First-principles data

Within the study of adsorption in HSE06+D4 (starting from r2SCAN's structures), the (001) surface of CuGaSiSe4 (I-4) (slab: large) is found to have an E_ads of CO (HSE06+D4) of -0.82 eV.